{"formula": "silanol-terminated (101) alpha-cristobalite SiO2 with 4.9 Q³ Si-OH sites per nm²", "case": "ordered monolayer of the aminosilane C15H35NSi (O-H* + R-SiMe2(NMe2) → O-SiMe2R* + HNMe2, R = undecyl), 2.45 molecules per nm², 2 per cell", "xc": "optB88-vdW on rev-vdW-DF2 geometries", "remark": "not checked against measurements", "energy of reaction per attached molecule starting from the unfunctionalised substrate and the gas (negative if downhill) [eV]": -2.01}